According to DD-RSH-CAM, In$_{2}$CrAlO$_{6}$ [R3] has a net spin moment of 0.30 μB/atom.

According to GGA-PBEsol, the (100) surface of Pd2NiF8 [C2/m] (8.9 Å film) (remark: not the ground state; doubtful) has a net spin moment of 0.11 μB/atom.

At the OFR2 level, MoCo$_{2}$Pt [I$\bar{4}$m2] shows a net spin moment of 0.57 μB/atom.

At the r²SCAN level, KRuO$_{3}$ [P2$_{1}$/c] shows a net spin moment of 0.20 μB/atom.

At the HSEsol level, Co$_{3}$PtNi$_{3}$(0001) [P6$_{3}$/m] (6.1 Å film) shows a net spin moment of 1.35 μB/atom.

According to HSE, a (100) film of Fe5Pt5Pd2 (about 12 Å thick (on the ordered crystal's own axes), with Ni for the outermost Fe) has a net spin moment of 1.40 μB/atom.

According to LDA, the (11-20) surface of UCu2P2 [P-3m1] (5.8 Å film) has a net spin moment of 0.40 μB/atom.

At the WC level, a film, in (110) orientation, of CrAl (about 11 Å thick) (remark: doubtful) shows a net spin moment of 0.22 μB/atom.

At the GGA-PBEsol level, MnFe$_{4}$Ni(010) [Amm2] (8.5 Å film) shows a net spin moment of 2.08 μB/atom.

According to optB88-vdW, Ni$_{7}$Zn$_{3}$ [C2/m] has a net spin moment of 0.16 μB/atom.

According to GGA-PBEsol, Fe$_{2}$AgAl$_{3}$ [P4/mmm] has a net spin moment of 0.13 μB/atom.

According to GGA-PBEsol, the (110) surface of Ti2CoPd [P4/mmm] (4.0 Å film) (remark: doubtful) has a net spin moment of 0.04 μB/atom.

According to HISS, La$_{2}$Ni$_{2}$O$_{5}$ [C2/c] has a net spin moment of 0.22 μB/atom.

According to HSE, Ti$_{2}$Cu$_{3}$Si(10$\bar{1}$0) [P6$_{3}$/mmc] (4.2 Å film) has a net spin moment of 0.72 μB/atom.

According to r²SCAN, scheelite-type UGeO$_{4}$(001) (11.0 Å film) has a net spin moment of 0.33 μB/atom.

At the HSEsol level, MoWVSnS$_{8}$ [Cm] shows a net spin moment of 0.09 μB/atom.

At the TASK level, CeZn$_{2}$Al$_{2}$ [I4/mmm] shows a net spin moment of 0.16 μB/atom.

At the r²SCAN level, Fe$_{2}$Pd$_{8}$Sb [C2/m] shows a net spin moment of 0.75 μB/atom.

At the r²SCAN level, Ag$_{4}$Ni$_{5}$ [C2/m] shows a net spin moment of 0.34 μB/atom.

According to GGA-PBEsol, GdCuAl4Ge2 [C2/m] has a net spin moment of 0.87 μB/atom.

According to GGA-PBEsol, CoPt$_{2}$Ni$_{2}$(11$\bar{2}$0) [R3m] (7.9 Å film) has a net spin moment of 0.80 μB/atom.

At the GGA-PBEsol level, a film, in (100) orientation, of FeRh$_{2}$Ge (about 8 Å thick (on the ordered crystal's own axes), with Co for the outermost Fe) shows a net spin moment of 0.75 μB/atom.

At the HSE level, full-Heusler MnPd$_{2}$Sn(110) (4.5 Å film) shows a net spin moment of 1.22 μB/atom.

According to GGA-PBEsol, ZrCoNiIn [F$\bar{4}$3m] has a net spin moment of 0.20 μB/atom.

At the LDA level, RhCo(100) [I4$_{1}$/amd] (7.2 Å film) shows a net spin moment of 0.97 μB/atom.

At the HSE level, SrPuO$_{4}$(11$\bar{2}$0) [R$\bar{3}$m] (3.9 Å film) shows a net spin moment of 0.33 μB/atom.

According to HSE, a film, in (100) orientation, of Ta$_{8}$Pd (about 10 Å thick, with V for the outermost Ta) has a net spin moment of 0.77 μB/atom.

At the MS-PBEl level, CeAl$_{2}$Ge$_{2}$ [P$\bar{3}$m1] shows a net spin moment of 0.23 μB/atom.

According to PBEsol+SOC, PrAlO3 [R-3c] has a net spin moment of 0.39 μB/atom.

According to HSE03, Ag$_{3}$MnF$_{7}$(010) [Cm] (10.6 Å film) has a net spin moment of 0.27 μB/atom.

According to HISS, UNI [P4/nmm] has a net spin moment of 0.67 μB/atom.

According to GGA-PBEsol, NaNiO$_{2}$(100) [Pmmn] (11.2 Å film) has a net spin moment of 0.18 μB/atom.